Simulation summary

Within r²SCAN+U, KNa₂FeO₃(110) (Pnma) (KFeO-terminated, with Na₄O₄ beneath) is found to have an E_surf of 0.72 J/m². An isolated Si solute atom in L10 iron platinum (P4/mmm) was studied in DFT-r2SCAN (remark: it replaces Fe), where its dissolution enthalpy under solute-saturated conditions equals 0.19 eV and its volume change equals 0.6 Å³ per solute atom. Within r²SCAN+rVV10, ordered Sn₀.₅Ge₀.₅Te(010) (Pm) (terminated by half a layer of SnTe, with GeTe beneath, from the bulk band edges) is found to have a valence band maximum below the vacuum level of 4.15 eV. Bi₃FeO₆(110) (Cmc2₁) (O-terminated, with Bi, O and Fe beneath) was studied in r²SCAN+U, where its theoretical Eg(surface) equals 2.28 eV. CdSnBr₄ (C2/m) was studied in DFT-HSE06, where its theoretical energy band gap of an isolated layer equals 3.37 eV. Within r²SCAN with HSE06 band edges, a S monovacancy in Ca₂P₂S₆ (P2₁/c) (atomic position 4e: 0.27, 0.69, 0.95) (remark: further charges may be stable) is found to have a 0–0 transition energy for electron capture starting from charge state +1 of 3.39 eV, a Franck–Condon shift for electron capture at charge +1 of 0.87 eV, a mean phonon energy of the q → q − 1 electron-capture transition with q = +1 of 42 meV, a lower-bound Huang-Rhys factor for capture of an electron by the defect with charge +1 of 20.7, a classical electron capture barrier for charge state +1 of 1.80 eV and a PL band maximum ħω_max for radiative capture of a CBM electron in charge state +1 of 2.51 eV. Ga vacancy in GaPoBr (P21/c) was studied in r²SCAN+rVV10 with HSE06 band edges, where its 0–0 transition energy for electron capture starting from charge state 0 equals 1.12 eV, its Franck–Condon shift for electron capture at charge 0 equals 0.25 eV, its mean phonon energy of the q → q − 1 electron-capture transition with q = 0 equals 19 meV, its lower-bound Huang-Rhys factor for capture of an electron by the defect with charge 0 equals 13.0, its classical electron capture barrier for charge state 0 equals 0.77 eV and its PL band maximum ħω_max for radiative capture of a CBM electron in charge state 0 equals 0.87 eV. Within r²SCAN+rVV10 with HSE06 band edges, a Cl monovacancy in C₈H₁₃CdCl₂N₅O₄ (P-1) (Wyckoff position 2i (0.49, 0.65, 0.1), chemical potentials set by the decomposition products) is found to have a formation energy for EF in the middle of the band gap of 1.10 eV. A F dopant on a Te site in Y₂TeSe₂ (Immm) (at the defect's most favorable μ limit) was studied in r²SCAN+rVV10 with HSE06 band edges, where its formation energy for EF in the middle of the band gap equals 1.17 eV. Within DFT-HSE06, an Al dopant on a Zr site adjacent to a Ca dopant on a Zr site in m-zirconia (remark: the host may rearrange around Al_Zr–Ca_Zr(0); the host may rearrange around Al_Zr–Ca_Zr(-1)) is found to have an acceptor ionization energy (0/−) of 0.85 eV and an acceptor level (0/−) below Ec of 4.36 eV. FePt₂(001) (Cmcm) (FePt₂-terminated, with FePt₂ beneath) was studied in DFT-r2SCAN, where its E_surf equals 2.18 J/m². Within DFT-r2SCAN, the (0001) surface of Na2Mg(CO3)2 (R-3) (ending in Na over CO3, from the bulk band edges) is found to have an electron affinity of -0.14 eV. Cd vacancy in CdZn4Te4S (Imm2) (in the growth that favours it most) was studied in r²SCAN+rVV10 with HSE06 band edges (remark: further charges may be stable), where its formation energy for EF in the middle of the band gap equals 0.68 eV. MgBeSn₂As₄(001) (I-4) (terminated by half a layer of As, with MgSn beneath, from the bulk band edges) was studied in r²SCAN+rVV10, where its electron affinity equals 4.31 eV. A Si dopant on a B site in Mg₅(BO₃)₃F (Pnma) (8d site (0.07, 0.58, 0.04)) was studied in r²SCAN with HSE06 band edges, where its luminescence band width at 300 K for capture of a hole by the defect with charge -1 equals 1.03 eV. Within r²SCAN+rVV10, BaAgAsS₃(001) (C2/m) (Ba-terminated, with AsS₂ beneath) is found to have a Ba surface-atom displacement along the outward normal, referenced to the slab center of -0.39 angstrom. Ca₂Fe₂Si₂C(100) (C2/m) (terminated by half a layer of C, with Ca beneath) was studied in DFT-r2SCAN, where its vacuum work function equals 2.84 eV. Within DFT-HSE06, thiospinel CoRh₂S₄(311) (terminated by 3 S, with S beneath, from the bulk band edges) is found to have an electron affinity of 5.09 eV. A Be dopant on an Al site adjacent to a Zn dopant on an Al site in wurtzite aluminum nitride was studied in DFT-HSE06 (remark: shallow levels aren't counted), where its max. stable charge state equals 1 e and its most negative thermodynamically stable charge state equals -2 e. A vanadium-on-Ca antisite in calcium pyrovanadate (Ca₂V₂O₇) (C2/m) was studied in r²SCAN with HSE06 band edges, where its number of unpaired electrons (q = +3) equals 0.00, its number of unpaired electrons (q = +2) equals 1, its number of unpaired electrons (q = +1) equals 2 and its number of unpaired electrons (q = 0) equals 3. Within r²SCAN+rVV10, the (110) surface of BaTe3 (P-421m) (ending in half a plane of Ba over Te) is found to have an E_surf of 0.59 J/m². A N dopant on an O site in double perovskite Ba₂TmNbO₆ was studied in DD-RSH-CAM (remark: 4f levels left out), where its triple donor level (3+/2+) above Ev equals 1.70 eV, its triple donor level (3+/2+) below Ec equals 3.92 eV, its acceptor ionization energy (0/−) equals 2.55 eV and its acceptor level (0/−) below Ec equals 3.07 eV. Within DFT-r2SCAN, a randomly substituted solid solution of Ga₀.₅Fe₀.₅N (F-43m) is found to have a mixing enthalpy ΔH_mix of 70.0 meV atom⁻¹, a ΔH_mix/[x(1 − x)] of 0.560 eV per shared site, a density ρ of 5.62 g cm⁻³ and a V/V_Vegard − 1 of 1.7 %. Within DFT-r2SCAN, Sc₆Ru₇Al₁₆(111) (Fm-3m) (terminated by 3 Sc, with 3 Al beneath) is found to have a vacuum work function of 3.48 eV.